Computed values

H diffusion along the Σ5(310)[001] symmetric tilt GB in bcc W | RPBE (remark: the same calculation in r2SCAN missed its lab check) | H_i migration barrier, [001] direction: 0.35 eV | H_i migration barrier, [1-30] direction: 0.61 eV
H diffusion along the Σ5 (310)[001] symmetric tilt grain boundary in fcc Au | RPBE (remark: the same calculation in r2SCAN missed its lab check) | H_i migration barrier, [001] direction: 0.13 eV | H_i migration barrier, [1-30] direction: 0.23 eV